Computed values

Crystal & Space group & System & Functional & Remark & Result & lab value \\
\hline
baryte (BaSO4) & - & Pb_Ba, 1 out of 8 & DD-r2SCANH & - & calculated widest gap near the Fermi level 8.949 eV; calculated gap between filled and empty levels 8.949 eV & - \\
rhombohedral SrBi2O4 & #166 & - & HSE06+D3(BJ) & - & calculated widest gap near the Fermi level 3.227 eV; calculated gap between filled and empty levels 3.227 eV & - \\
monoclinic Ca3V2O8 & #12 & Ti_V, 1 out of 8 & r2SCAN meta-GGA & - & calculated widest gap near the Fermi level 3.249 eV; calculated gap between filled and empty levels 0.608 eV & undoped Ca3V2O8 (R3c): optical gap 3.5 eV (fundamental absorption boundary, optical absorption) \\
tetragonal NaAg2PS4 & #121 & - & PBE0 & - & calculated widest gap near the Fermi level 3.446 eV; calculated gap between filled and empty levels 3.446 eV & - \\
InVO4-V & - & Ga_V, 1 out of 4 & HSE06 hybrid DFT & - & calculated widest gap near the Fermi level 1.734 eV; calculated gap between filled and empty levels 1.734 eV; net spin moment of the cell 2 μB; largest spin moment on one atom 0.842 μB & - \\
chalcostibite CuSbS2 & - & Ag_Sb, 1 out of 8 & optB88-vdW & - & calculated widest gap near the Fermi level 0.528 eV; calculated gap between filled and empty levels 0.000 eV & undoped CuSbS2 (Pnma): band gap 1.5 eV (approximate) \\
tetragonal SnGeSi2O8 & #81 & neutral V_Sn, cell size N_atoms = 48 & HSE06 hybrid DFT & - & calculated widest gap near the Fermi level 4.175 eV; calculated gap between filled and empty levels 4.175 eV & - \\
cubic spinel ZnGa2O4 & - & Re_Ga, 25% Re substitution & MS2 & doubtful: the moment doesn't fit the electron count, so bands are partly filled on this k-mesh & calculated widest gap near the Fermi level 2.204 eV; calculated gap between filled and empty levels 0.000 eV & - \\